When Ag3LaSi2 (space group C2/m, no. 12) is calculated with r2SCAN meta-GGA, the volume is 19.7 Å³ per atom.
We ran r²SCAN+rVV10 on PdRb2Cl4 (space group P4/mmm, no. 123) and found that its mean Bader basin volume (Rb) is 26.7 Å³, its mean Bader basin volume (Pd) is 22.2 Å³ and its mean Bader basin volume (Cl) is 31.3 Å³.
We ran r²SCAN+U on CuLiP3O9 (space group P212121, no. 19) and found that its electrons per atom (filled shells, Cu 3d) is 9.1, its band centre from the valence band top (filled shells, Cu 3d) is -2.89 eV, its electrons per atom (filled shells, P 3p) is 1.1, its band centre from the valence band top (filled shells, P 3p) is -6.01 eV, its electrons per atom (filled shells, O 2p) is 5.0 and its band centre from the valence band top (filled shells, O 2p) is -3.24 eV.
When SnLiRbCl4 (space group P21/m, no. 11) is calculated with r²SCAN+rVV10, the distance to the next valence band is 0.00 eV.
When Fe3Se4S2 (space group Pm, no. 6) is calculated with r²SCAN shifted to the HSE06 gap, the refractive index at long wavelengths is 3.89, the electronic permittivity is 15.2, the refractive index at 589 nm is 5.23, the birefringence at long wavelengths is 0.493, the birefringence at 589 nm is 1.254 and the onset of direct absorption at 1 per μm is 1.84 eV.
We ran r²SCAN+rVV10 on NiSr4 (space group Cmce, no. 64) and found that its unscreened plasma energy of free electrons is 1.89 eV, its least unscreened plasma energy over polarisations is 1.72 eV, its lowest plasmon is 5.05 eV, its plasmonic quality −ε1/ε2 at 633 nm is 0.88, its sunlight absorbed by an opaque piece is 35 % and its daylight through a 10 nm film is 47 %.
When GaAgBaGe2 (space group I-4m2, no. 119) is calculated with r2SCAN meta-GGA, the wavelength (dip in reflectance) is 690 nm and the reflectance (dip in reflectance) is 48 %.
When BaSeO4 (space group I41/a) is calculated with r2SCAN meta-GGA, the energy above hull is 23 meV/atom, the cohesive energy is 4.51 eV/atom and the density is 4.88 g/cm³.
When BaNpO3 (space group Pm-3m) is calculated with r2SCAN meta-GGA, the distance to the next valence band of its spin is 0.15 eV.
When Y3InO (space group I4/mmm) is calculated with r2SCAN meta-GGA, the bulk modulus is 73 GPa.
We ran r2SCAN meta-GGA on ScAu2Al2 (space group P4/nmm) and found that its unscreened plasma energy of free electrons is 5.38 eV, its least unscreened plasma energy over polarisations is 4.71 eV, its lowest plasmon is 10.93 eV, its plasmonic quality −ε1/ε2 at 633 nm is 0.04, its sunlight absorbed by an opaque piece is 39 % and its daylight through a 10 nm film is 29 %.
When ZnRh3Mg3 (space group Cmmm, no. 65) is calculated with r2SCAN meta-GGA, the interband ε2 (3 eV) is 9.8 and the interband ε2 (5 eV) is 6.4.